## Zr migration along the Σ5 (210)[001] symmetric tilt grain boundary in fcc Cu
PBEsol results
remark: the same calculation in r2SCAN missed its lab check; may depend on the cell's width
Zr_Cu–V_Cu pair migration barrier along [1-20]: 2.12 eV
Zr interstitial(cy) migration barrier along [001]: 1.47 eV

## HfZrO4 in Pc, Ga on Hf's site next to N on O's site, polar orthorhombic phase, Hf and Zr in alternate (001) planes, charge +3, spin 1/2, on the O site with 1 Hf and 2 Zr at a mean 2.11 Å, about C1 symmetry, nucleus: O with 1 N at 1.35 Å, 1 Hf at 2.16 Å and 1 Zr at 2.36 Å, 1.35 Å from the atom with the most spin
HSE06 results
p-projected spin magnetization within the atom's PAW sphere: 0.082 electrons